Relaxed structures from a DFT study of C on Si's site near the interface of SiO2 on Si(001) (model 3)

They can include metastable forms and reference structures, such as a clean host or a free molecule. Learned potentials proposed many of the starting structures, and made any amorphous part.

A periodic cell (CH6O69Si132), relaxed in r2SCAN:
208
Lattice="10.8886 0 0 0 10.8886 0 0.5359 0.1607 30.0152" pbc="T T T"
O 8.224 2.554 0.115
Si 3.973 9.666 0.102
Si 1.79 7.234 0.428
Si 1.261 1.317 0.633
Si 7.096 1.421 0.646
Si 4.402 4.051 0.62
Si 9.364 3.623 0.716
Si 9.193 9.034 0.682
Si 7.625 7.223 0.758
O 5.246 8.985 0.805
Si 2.873 5.478 1.743
Si 2.896 0.114 1.785
Si 8.418 5.382 1.943
Si 0.19 8.21 1.872
Si 5.702 2.739 2.028
Si 5.867 8.068 2.019
Si 8.283 10.781 1.991
Si 10.916 2.6 2.099
Si 1.509 4.105 3.206
Si 4.283 6.751 3.206
Si 1.559 9.586 3.211
Si 4.263 1.361 3.27
Si 9.819 6.747 3.29
Si 9.628 1.219 3.423
Si 7.023 4.118 3.372
Si 6.966 9.526 3.459
Si 2.876 2.735 4.603
Si 2.909 8.16 4.559
Si 8.33 2.691 4.718
Si 0.224 5.41 4.691
Si 5.603 5.446 4.679
Si 8.402 8.112 4.673
Si 0.2 10.83 4.706
Si 5.57 10.902 4.721
Si 1.525 1.37 6.016
Si 4.236 4.074 6.021
Si 9.719 4.052 6.046
Si 1.576 6.812 6.006
Si 6.984 6.796 6.04
Si 4.213 9.499 6.023
Si 6.945 1.368 6.076
Si 9.725 9.475 6.065
Si 0.169 2.697 7.421
Si 5.587 2.73 7.415
Si 2.899 5.445 7.4
Si 8.334 5.41 7.393
Si 0.192 8.124 7.407
Si 5.599 8.163 7.393
Si 2.861 10.876 7.384
Si 8.332 10.868 7.399
Si 4.218 1.358 8.745
Si 9.676 1.343 8.791
Si 1.53 4.072 8.764
Si 6.966 4.075 8.781
Si 4.252 6.803 8.788
Si 9.699 6.768 8.755
Si 1.51 9.515 8.773
Si 6.944 9.531 8.767
Si 2.887 2.713 10.135
Si 11.046 5.408 10.129
Si 8.309 8.131 10.086
Si 5.565 10.912 10.119
Si 11.035 10.859 10.148
Si 8.304 2.708 10.165
Si 5.616 5.437 10.15
Si 2.869 8.169 10.15
Si 1.527 1.344 11.492
Si 6.882 1.381 11.527
Si 4.253 4.073 11.513
Si 9.687 4.075 11.522
Si 1.511 6.762 11.498
Si 6.975 6.804 11.511
Si 9.632 9.481 11.465
Si 4.208 9.575 11.504
Si 11.065 2.694 12.844
Si 10.959 8.079 12.815
Si 5.589 8.208 12.806
Si 8.217 10.821 12.793
Si 2.913 5.433 12.877
Si 8.326 5.44 12.903
Si 2.856 10.914 12.93
Si 5.558 2.758 12.974
Si 9.597 1.299 14.051
Si 1.423 9.434 14.116
Si 1.562 4.04 14.222
Si 4.28 6.877 14.196
Si 6.961 4.151 14.329
Si 9.652 6.788 14.323
Si 6.884 9.515 14.257
Si 4.19 1.402 14.386
Si 10.863 10.736 15.389
Si 8.365 2.66 15.51
Si 2.798 8.158 15.504
Si 11.092 5.38 15.573
Si 5.753 5.741 15.659
Si 8.236 8.172 15.66
Si 5.571 10.893 15.682
Si 3.015 2.952 15.787
O 1.015 0.866 16.145
Si 10.075 3.654 16.768
Si 7.255 1.156 16.933
Si 4.2 4.614 16.879
Si 1.77 6.552 16.887
Si 3.974 9.617 16.876
Si 9.377 9.744 16.91
Si 0.759 2.004 17.271
O 2.283 2.595 17.275
Si 6.877 7.124 17.293
O 2.999 5.606 17.427
O 8.328 10.903 17.444
H 3.056 10.557 17.58
H 9.633 4.062 18.114
O 6.766 2.028 18.229
O 5.006 4.019 18.165
O 1.038 7.19 18.196
O 9.973 8.993 18.244
Si 5.313 8.524 18.403
O 11.073 1.235 18.581
Si 6.299 3.418 18.917
O 7.529 4.483 18.999
O 9.524 6.449 19.006
Si 10.597 7.674 18.966
Si 7.947 6.053 19.211
O 5.893 9.827 19.246
O 4.707 7.51 19.56
Si 10.853 1.24 20.184
O 5.818 3.111 20.412
O 11.046 8.122 20.456
O 9.29 1.202 20.664
O 0.65 2.599 20.683
Si 5.583 10.396 20.738
O 4.615 0.797 20.812
O 7.688 6.387 20.804
O 0.653 10.77 20.754
O 3.232 2.981 21.074
Si 4.494 7.662 21.168
Si 4.692 2.35 21.275
O 1.521 4.97 21.383
Si 10.9 9.427 21.4
O 6.988 10.856 21.354
O 2.966 7.273 21.526
Si 1.74 3.358 21.587
O 4.854 9.198 21.561
O 9.312 9.67 21.634
Si 8.528 0.195 21.703
O 5.449 6.677 22.019
Si 2.224 6.079 22.328
Si 6.968 6.178 22.257
O 6.989 4.61 22.71
O 5.22 2.543 22.799
O 0.736 9.175 22.814
O 1.442 2.852 23.09
O 3.358 5.227 23.116
O 8.566 0.753 23.21
O 1.181 6.679 23.408
O 7.591 7.075 23.471
Si 6.202 3.526 23.64
H 1.904 3.24 23.84
Si 0.57 8.068 23.978
O 9.908 7.884 24.333
O 7.194 2.582 24.5
Si 3.861 5.107 24.632
Si 8.003 1.183 24.652
O 5.301 4.391 24.677
Si 8.476 7.347 24.816
O 2.741 4.166 25.336
O 3.952 6.584 25.261
O 1.337 8.55 25.297
O 7.057 10.909 25.315
O 8.676 5.903 25.548
O 9.321 1.429 25.553
H 2.905 10.46 25.843
O 7.868 8.46 25.867
O 5.369 8.774 25.86
O 0.807 2.612 26.188
Si 6.726 9.598 26.228
Si 4.479 7.546 26.449
Si 2.147 9.356 26.436
Si 2.09 3.481 26.644
Si 10.181 2.225 26.651
O 9.413 3.632 26.926
Si 9.007 5.206 26.971
O 3.181 8.27 27.108
O 3.207 2.52 27.306
O 5.506 3.826 27.476
O 5.316 6.568 27.453
O 1.116 9.975 27.522
O 10.261 6.027 27.626
O 1.693 4.674 27.651
O 7.654 5.325 27.843
O 6.548 10.082 27.812
O 5.217 1.076 27.904
O 10.346 1.189 27.899
Si 4.62 2.594 28.087
Si 6.063 5.253 28.067
Si 0.611 5.487 28.536
Si 11.027 10.749 28.55
C 5.86 10.985 28.668
O 9.929 9.696 29.121
O 1.428 6.7 29.235
H 7.666 7.211 29.39
O 6.832 0.724 29.478
O 10.831 4.419 29.546
H 2.212 2.412 29.595
O 4.396 3 29.641
O 5.785 5.24 29.666
O 0.956 0.293 29.875
O 3.396 8.568 29.897

A periodic cell (CH6O69Si132, charge +2), relaxed in r2SCAN:
208
Lattice="10.8886 0 0 0 10.8886 0 0.5359 0.1607 30.0152" pbc="T T T"
O 2.876 8.251 0.066
O 8.552 2.721 0.236
Si 1.731 7.12 0.5
Si 4.338 4.132 0.579
Si 3.953 9.363 0.607
Si 1.3 1.274 0.667
Si 7.487 7.333 0.692
Si 9.238 8.962 0.656
Si 7.754 1.472 0.819
O 6.195 1.759 0.936
Si 9.615 3.874 0.862
Si 2.822 5.455 1.793
Si 2.842 0.06 1.949
Si 8.345 5.516 1.948
Si 0.161 8.151 1.91
Si 5.643 8.235 1.854
Si 5.495 2.826 2.087
Si 8.514 10.648 2.122
Si 0.162 2.648 2.177
Si 4.248 6.795 3.192
Si 1.543 4.139 3.334
Si 6.992 4.131 3.335
Si 1.478 9.552 3.302
Si 4.17 1.398 3.384
Si 9.732 6.797 3.352
Si 6.842 9.585 3.373
Si 9.698 1.307 3.487
Si 2.876 8.155 4.605
Si 8.298 2.728 4.728
Si 2.845 2.774 4.739
Si 0.171 5.45 4.73
Si 5.57 5.471 4.661
Si 8.299 8.181 4.666
Si 5.541 0.056 4.752
Si 0.172 10.831 4.791
Si 6.937 6.821 6.045
Si 4.187 9.517 6.044
Si 1.491 1.385 6.095
Si 6.929 1.395 6.1
Si 4.235 4.123 6.073
Si 9.687 4.076 6.075
Si 1.537 6.828 6.052
Si 9.639 9.506 6.097
Si 5.58 2.762 7.445
Si 8.303 5.444 7.407
Si 2.871 5.471 7.443
Si 0.144 8.155 7.425
Si 5.564 8.179 7.418
Si 2.846 10.886 7.426
Si 8.294 10.903 7.447
Si 11.014 2.718 7.467
Si 4.205 1.383 8.769
Si 9.646 1.366 8.837
Si 1.507 4.087 8.795
Si 6.952 4.105 8.81
Si 4.223 6.829 8.822
Si 9.673 6.788 8.777
Si 1.477 9.533 8.797
Si 6.912 9.547 8.794
Si 11.025 5.428 10.149
Si 8.287 8.152 10.109
Si 5.544 10.933 10.143
Si 2.869 2.73 10.161
Si 8.284 2.738 10.199
Si 5.595 5.459 10.175
Si 2.84 8.192 10.176
Si 11.016 10.881 10.179
Si 1.514 1.36 11.518
Si 6.866 1.4 11.547
Si 4.239 4.089 11.536
Si 9.676 4.094 11.549
Si 1.495 6.776 11.517
Si 6.961 6.82 11.533
Si 9.617 9.496 11.489
Si 4.188 9.596 11.525
Si 10.949 8.089 12.832
Si 5.577 8.228 12.819
Si 8.203 10.842 12.809
Si 11.054 2.711 12.867
Si 2.901 5.451 12.893
Si 8.316 5.458 12.924
Si 5.55 2.772 12.993
Si 2.845 10.93 12.954
Si 9.586 1.312 14.07
Si 1.419 9.439 14.129
Si 1.557 4.056 14.239
Si 4.275 6.893 14.206
Si 6.959 4.161 14.346
Si 9.653 6.797 14.341
Si 6.879 9.53 14.27
Si 4.19 1.412 14.4
Si 10.869 10.75 15.395
Si 8.364 2.674 15.535
Si 2.801 8.173 15.518
Si 11.09 5.39 15.597
Si 5.754 5.757 15.659
Si 8.251 8.198 15.661
Si 5.569 10.902 15.699
Si 3.028 2.97 15.786
O 1.043 0.896 16.096
Si 10.088 3.652 16.791
Si 7.254 1.159 16.949
Si 4.206 4.631 16.883
Si 1.778 6.564 16.896
Si 3.979 9.623 16.901
Si 9.393 9.763 16.93
Si 0.79 2.004 17.254
O 2.308 2.603 17.273
Si 6.896 7.132 17.273
O 3.006 5.618 17.435
O 8.335 10.914 17.457
H 3.064 10.558 17.614
H 9.667 4.042 18.148
O 6.753 2.015 18.25
O 5.01 4.024 18.162
O 1.06 7.214 18.204
O 9.979 9.004 18.264
Si 5.346 8.524 18.404
O 11.136 1.187 18.547
Si 6.3 3.421 18.913
O 7.541 4.474 18.971
O 9.547 6.445 18.982
Si 10.611 7.679 18.969
Si 7.97 6.042 19.163
O 5.939 9.819 19.254
O 4.764 7.497 19.565
Si 10.884 1.214 20.141
O 5.816 3.136 20.416
O 11.056 8.108 20.469
O 9.305 1.156 20.563
O 0.643 2.59 20.649
Si 5.616 10.389 20.739
O 4.652 0.792 20.804
O 7.702 6.376 20.756
O 0.682 10.762 20.761
O 3.23 2.95 21.085
Si 4.54 7.656 21.166
Si 4.703 2.344 21.265
O 1.536 4.955 21.383
Si 10.934 9.418 21.405
O 7.014 10.838 21.391
O 3.014 7.248 21.516
Si 8.568 0.194 21.649
Si 1.731 3.335 21.565
O 4.88 9.194 21.566
O 9.348 9.667 21.668
O 5.498 6.688 22.046
Si 7.011 6.149 22.205
Si 2.274 6.052 22.308
O 7.024 4.586 22.673
O 5.233 2.532 22.797
O 0.782 9.161 22.819
O 8.671 0.847 23.126
O 1.408 2.833 23.069
O 3.408 5.186 23.092
O 1.285 6.665 23.437
O 7.707 7.013 23.413
Si 6.231 3.519 23.605
H 1.933 3.176 23.798
Si 0.669 8.055 23.98
O 10.021 7.816 24.38
O 7.225 2.583 24.488
Si 8.068 1.208 24.554
Si 3.889 5.05 24.605
O 5.354 4.392 24.665
Si 8.577 7.255 24.749
O 7.104 10.871 25.129
O 2.798 4.06 25.297
O 3.899 6.5 25.314
O 1.426 8.575 25.307
O 9.331 1.396 25.549
O 8.72 5.841 25.551
O 5.384 8.711 25.63
O 7.916 8.4 25.759
Si 6.758 9.509 25.897
H 2.943 10.529 25.888
O 0.856 2.529 26.216
Si 4.517 7.528 26.378
Si 2.216 9.383 26.449
Si 10.21 2.176 26.641
Si 2.147 3.409 26.611
O 9.464 3.585 26.959
Si 9.069 5.163 26.974
O 3.312 8.34 27.105
O 3.295 2.441 27.272
O 5.554 3.893 27.429
O 5.452 6.639 27.385
O 1.785 4.614 27.625
O 10.343 5.969 27.611
O 1.195 9.967 27.577
O 6.429 10.049 27.553
O 5.568 1.214 27.792
O 10.335 1.139 27.9
O 7.731 5.307 27.881
Si 4.683 2.679 28.039
Si 6.13 5.312 28.043
C 5.642 10.859 28.172
Si 0.739 5.5 28.486
Si 11.06 10.729 28.563
O 1.542 6.746 29.136
O 9.944 9.672 29.114
O 4.965 10.472 29.18
H 7.716 7.275 29.276
H 2.318 2.311 29.61
O 4.437 3.032 29.586
O 11.067 4.543 29.649
O 5.759 5.299 29.63
O 0.902 0.306 29.931

A periodic cell (CH6O69Si132), relaxed in r2SCAN:
208
Lattice="10.8886 0 0 0 10.8886 0 0.5359 0.1607 30.0152" pbc="T T T"
O 8.091 2.888 0.014
Si 3.87 9.499 0.023
Si 6.771 1.957 0.402
Si 1.621 7.264 0.478
Si 1.256 1.34 0.568
Si 9.336 3.783 0.665
Si 9.089 9.17 0.667
Si 4.387 4.492 0.756
Si 7.586 7.332 0.786
O 5.164 8.95 0.782
Si 8.014 0.133 1.707
Si 2.918 0.153 1.678
Si 2.774 5.707 1.879
Si 0.07 8.347 1.883
Si 10.879 2.67 2.001
Si 8.422 5.511 1.951
Si 5.591 3.024 2.1
Si 5.818 8.142 2.052
Si 4.222 1.457 3.208
Si 1.448 4.171 3.19
Si 1.533 9.691 3.163
Si 9.483 1.32 3.26
Si 4.23 6.908 3.301
Si 9.778 6.869 3.317
Si 7.02 4.278 3.406
Si 6.924 9.701 3.362
Si 0.094 0.051 4.591
Si 2.818 2.799 4.569
Si 2.853 8.309 4.597
Si 8.337 8.257 4.628
Si 5.533 0.132 4.682
Si 8.302 2.786 4.684
Si 0.183 5.495 4.683
Si 5.565 5.561 4.711
Si 1.435 1.45 5.959
Si 6.915 1.463 6.047
Si 4.192 4.14 5.996
Si 9.679 4.138 6.033
Si 1.538 6.896 5.998
Si 6.94 6.932 6.032
Si 4.179 9.632 6.022
Si 9.687 9.577 6.021
Si 2.791 0.087 7.357
Si 8.294 0.064 7.372
Si 5.547 2.804 7.395
Si 11.013 2.777 7.403
Si 2.863 5.516 7.381
Si 8.288 5.507 7.365
Si 0.14 8.207 7.377
Si 5.551 8.268 7.392
Si 4.172 1.433 8.725
Si 1.499 4.137 8.747
Si 9.663 6.841 8.736
Si 1.471 9.581 8.748
Si 9.64 1.411 8.774
Si 6.928 4.151 8.755
Si 4.218 6.87 8.771
Si 6.917 9.611 8.757
Si 5.523 0.086 10.101
Si 2.851 2.777 10.125
Si 8.264 2.77 10.144
Si 5.579 5.496 10.135
Si 11.009 5.468 10.108
Si 2.827 8.225 10.13
Si 8.274 8.193 10.074
Si 10.996 10.914 10.13
Si 1.499 1.386 11.473
Si 6.852 1.427 11.514
Si 4.226 4.12 11.505
Si 9.659 4.119 11.502
Si 1.48 6.808 11.485
Si 6.949 6.848 11.494
Si 9.606 9.527 11.459
Si 4.18 9.616 11.486
Si 11.031 2.723 12.825
Si 10.931 8.114 12.812
Si 5.56 8.24 12.788
Si 8.189 10.861 12.787
Si 2.881 5.471 12.866
Si 8.297 5.471 12.886
Si 2.826 10.946 12.913
Si 5.526 2.787 12.966
Si 9.584 1.32 14.056
Si 1.408 9.462 14.113
Si 1.539 4.054 14.201
Si 4.264 6.901 14.182
Si 6.862 9.53 14.245
Si 6.946 4.164 14.313
Si 9.629 6.801 14.313
Si 4.165 1.411 14.379
Si 10.838 10.738 15.4
Si 8.34 2.67 15.512
Si 2.791 8.181 15.494
Si 11.065 5.375 15.558
Si 5.727 5.734 15.637
Si 8.201 8.168 15.652
Si 5.544 10.89 15.677
Si 2.982 2.954 15.774
O 0.98 0.833 16.211
Si 10.059 3.645 16.773
Si 1.758 6.551 16.84
Si 7.229 1.145 16.92
Si 4.179 4.606 16.861
Si 3.976 9.603 16.906
Si 9.347 9.726 16.91
Si 0.742 1.996 17.314
O 2.26 2.602 17.265
Si 6.858 7.083 17.277
O 2.984 5.61 17.396
O 8.312 10.902 17.436
H 3.064 10.542 17.618
H 9.621 4.062 18.115
O 1.022 7.194 18.138
O 6.71 1.988 18.22
O 4.97 4.004 18.153
O 9.943 8.973 18.248
Si 5.307 8.457 18.422
O 11.101 1.269 18.665
Si 6.246 3.376 18.912
O 9.517 6.402 18.935
Si 10.582 7.635 18.929
O 7.492 4.425 18.979
Si 7.947 5.988 19.173
O 5.943 9.71 19.296
O 4.681 7.427 19.557
Si 10.879 1.141 20.263
O 5.758 3.052 20.401
O 11.066 8.01 20.424
O 9.312 1.062 20.729
O 7.744 6.292 20.778
Si 5.639 10.251 20.799
O 0.682 10.639 20.753
O 4.691 0.665 20.86
O 0.661 2.45 20.887
Si 4.527 7.513 21.179
Si 4.749 2.214 21.337
O 3.253 2.778 21.254
Si 10.949 9.288 21.404
O 7.037 10.693 21.447
O 1.589 4.8 21.531
O 3.022 7.097 21.594
O 4.905 9.04 21.601
O 9.364 9.512 21.661
Si 1.776 3.191 21.772
Si 8.583 10.921 21.768
O 5.494 6.484 21.964
Si 7.022 6.023 22.217
Si 2.317 5.914 22.447
O 7.101 4.457 22.675
O 5.379 2.383 22.823
O 0.81 9.008 22.801
O 3.447 5.066 23.247
O 8.675 0.542 23.289
O 1.48 2.726 23.29
O 7.613 6.93 23.434
O 1.29 6.543 23.52
Si 6.358 3.378 23.653
H 2.006 3.066 24.022
Si 0.617 7.934 23.997
O 9.942 7.714 24.261
O 7.364 2.447 24.517
Si 8.198 1.07 24.728
O 5.476 4.247 24.698
Si 4.014 4.912 24.741
Si 8.523 7.17 24.759
O 4.075 6.377 25.395
O 1.288 8.46 25.35
O 9.571 1.4 25.527
O 2.967 3.926 25.487
O 8.713 5.733 25.502
O 7.285 10.816 25.5
O 5.424 8.688 25.604
H 2.845 10.405 25.662
O 7.922 8.273 25.817
Si 6.787 9.404 26.148
Si 4.584 7.526 26.396
Si 2.181 9.323 26.384
O 1.074 2.456 26.49
Si 10.359 2.167 26.714
Si 2.405 3.32 26.881
O 9.548 3.564 26.935
Si 9.15 5.146 26.948
O 3.279 8.268 27.015
O 10.502 5.948 27.407
O 5.55 6.797 27.498
O 1.207 9.961 27.522
O 4.577 10.883 27.535
O 3.654 2.489 27.556
O 5.637 4.138 27.616
O 1.932 4.576 27.795
O 6.407 9.603 27.807
O 7.883 5.435 27.933
O 10.334 1.115 27.955
Si 6.281 5.517 28.192
C 5.198 10.13 28.241
Si 4.941 2.944 28.476
Si 0.741 5.444 28.469
Si 11.08 10.684 28.549
O 6.202 2.025 29.112
O 9.979 9.617 29.081
O 1.42 6.695 29.225
H 7.659 7.376 29.405
H 2.208 2.374 29.479
O 10.809 4.489 29.471
O 4.19 3.586 29.764
O 5.942 5.536 29.795
O 0.974 0.247 29.891
O 3.259 8.498 29.884

A periodic cell (CH6O69Si132, charge -3, net moment 1 μB), relaxed in r2SCAN:
208
Lattice="10.8886 0 0 0 10.8886 0 0.5359 0.1607 30.0152" pbc="T T T"
Si 3.912 9.566 0.018
O 8.288 2.853 0.151
Si 6.967 1.905 0.497
Si 1.691 7.252 0.474
Si 1.282 1.33 0.609
Si 4.37 4.154 0.675
O 5.174 8.854 0.719
Si 9.133 9.112 0.711
Si 9.47 3.794 0.8
Si 7.622 7.266 0.817
Si 2.95 0.132 1.718
Si 8.106 0.08 1.781
Si 2.827 5.554 1.786
Si 0.13 8.292 1.916
Si 8.467 5.49 2.044
Si 5.822 8.1 2.022
Si 0.074 2.633 2.111
Si 5.684 2.94 2.148
Si 1.507 4.154 3.248
Si 4.249 6.816 3.249
Si 1.564 9.664 3.198
Si 9.536 1.277 3.334
Si 4.262 1.425 3.256
Si 9.817 6.859 3.384
Si 6.931 9.653 3.372
Si 7.042 4.251 3.469
Si 2.87 2.781 4.616
Si 2.887 8.237 4.579
Si 0.139 10.904 4.649
Si 5.557 0.083 4.713
Si 8.331 2.751 4.727
Si 0.22 5.465 4.729
Si 5.584 5.548 4.738
Si 8.354 8.241 4.66
Si 1.479 1.427 6
Si 4.226 4.127 6.04
Si 1.574 6.871 6.032
Si 4.201 9.571 6.033
Si 6.936 1.427 6.082
Si 9.711 4.102 6.072
Si 6.966 6.914 6.068
Si 9.702 9.555 6.065
Si 2.826 0.042 7.365
Si 8.318 0.041 7.403
Si 0.156 2.75 7.432
Si 5.575 2.783 7.415
Si 2.893 5.495 7.412
Si 8.316 5.479 7.381
Si 0.161 8.182 7.394
Si 5.575 8.247 7.42
Si 4.194 1.407 8.733
Si 9.659 1.397 8.802
Si 1.521 4.12 8.774
Si 6.957 4.13 8.774
Si 9.684 6.819 8.756
Si 4.238 6.856 8.8
Si 1.491 9.558 8.763
Si 6.935 9.597 8.788
Si 5.537 0.079 10.104
Si 2.877 2.756 10.117
Si 8.285 2.76 10.148
Si 11.03 5.45 10.112
Si 5.605 5.478 10.133
Si 2.843 8.214 10.131
Si 8.297 8.176 10.068
Si 11.013 10.892 10.127
Si 1.516 1.374 11.461
Si 6.862 1.427 11.517
Si 4.247 4.103 11.493
Si 9.674 4.109 11.503
Si 1.501 6.795 11.488
Si 6.969 6.84 11.493
Si 9.621 9.511 11.457
Si 4.184 9.617 11.482
Si 11.049 2.717 12.792
Si 2.905 5.453 12.834
Si 10.944 8.108 12.785
Si 5.568 8.239 12.754
Si 8.205 10.85 12.753
Si 5.533 2.788 12.947
Si 8.312 5.466 12.863
Si 2.837 10.941 12.891
Si 9.598 1.313 14.016
Si 1.412 9.46 14.087
Si 1.561 4.044 14.169
Si 4.269 6.906 14.153
Si 6.864 9.534 14.212
Si 6.956 4.166 14.291
Si 9.639 6.803 14.287
Si 4.163 1.423 14.353
Si 10.834 10.734 15.348
Si 8.353 2.666 15.455
Si 11.083 5.38 15.508
Si 2.792 8.179 15.456
Si 5.734 5.747 15.599
Si 8.201 8.169 15.61
Si 5.551 10.902 15.635
Si 2.987 2.961 15.742
O 0.968 0.824 16.19
Si 10.058 3.661 16.716
Si 4.183 4.623 16.818
Si 1.759 6.555 16.81
Si 7.239 1.158 16.873
Si 3.981 9.607 16.857
Si 9.341 9.734 16.854
O 2.255 2.602 17.239
Si 0.731 2.011 17.26
Si 6.859 7.101 17.253
O 2.988 5.621 17.382
O 8.309 10.906 17.411
H 3.075 10.538 17.591
O 4.98 4.027 18.123
H 9.615 4.082 18.059
O 1.017 7.185 18.128
O 6.735 2.014 18.187
O 9.942 8.987 18.208
Si 5.311 8.483 18.385
O 11.078 1.297 18.627
Si 6.259 3.4 18.87
Si 10.578 7.659 18.898
O 7.498 4.453 18.991
O 9.509 6.43 18.964
Si 7.932 6.025 19.168
O 5.918 9.757 19.27
O 4.702 7.468 19.557
Si 10.848 1.2 20.217
O 5.76 3.077 20.364
O 11.05 8.072 20.397
O 9.284 1.132 20.703
O 0.644 10.705 20.743
O 4.638 0.725 20.823
O 0.63 2.519 20.826
O 7.716 6.33 20.785
Si 5.601 10.319 20.755
O 3.221 2.868 21.165
Si 4.52 7.583 21.168
Si 4.709 2.281 21.281
Si 10.903 9.347 21.372
O 6.994 10.781 21.407
O 1.53 4.88 21.473
O 3.005 7.165 21.56
O 4.867 9.12 21.579
O 9.314 9.578 21.618
Si 1.745 3.27 21.704
Si 8.542 10.994 21.736
O 5.488 6.595 22.006
Si 7.01 6.097 22.238
Si 2.273 5.985 22.394
O 7.043 4.527 22.694
O 5.302 2.458 22.782
O 0.74 9.076 22.783
O 1.462 2.784 23.214
O 3.398 5.102 23.158
O 8.625 0.611 23.259
O 1.251 6.622 23.473
O 7.644 6.987 23.453
Si 6.276 3.436 23.641
H 1.933 3.152 23.974
Si 0.606 8.015 23.998
O 9.946 7.799 24.355
O 7.274 2.482 24.485
Si 8.098 1.096 24.705
O 5.377 4.294 24.677
Si 3.909 4.96 24.679
Si 8.508 7.244 24.819
O 3.957 6.451 25.271
O 1.364 8.57 25.291
O 2.824 4.004 25.391
O 7.156 10.826 25.397
O 9.447 1.406 25.543
O 8.704 5.798 25.537
O 5.378 8.64 25.7
O 7.875 8.349 25.857
H 2.979 10.414 25.875
Si 6.701 9.464 26.199
O 0.965 2.515 26.385
Si 4.522 7.439 26.417
Si 2.21 9.314 26.46
Si 10.292 2.172 26.702
Si 2.299 3.381 26.818
O 9.5 3.575 26.935
Si 9.073 5.145 26.986
O 3.233 8.185 27.072
O 5.409 6.491 27.399
O 3.47 2.565 27.489
O 10.355 5.983 27.547
O 5.66 3.737 27.566
O 1.185 9.935 27.551
O 1.805 4.67 27.681
O 6.348 9.852 27.774
O 10.336 1.1 27.924
O 7.748 5.319 27.886
O 4.855 0.749 27.952
Si 6.143 5.184 28.102
Si 4.985 2.421 28.395
Si 0.697 5.502 28.509
C 5.271 10.474 28.466
Si 11.067 10.687 28.581
O 9.977 9.615 29.115
O 6.557 1.986 29.202
O 1.426 6.765 29.197
H 7.703 7.195 29.445
H 2.169 2.38 29.51
O 10.917 4.524 29.589
O 5.803 5.285 29.688
O 4.319 3.09 29.774
O 0.956 0.267 29.913
O 3.28 8.545 29.897
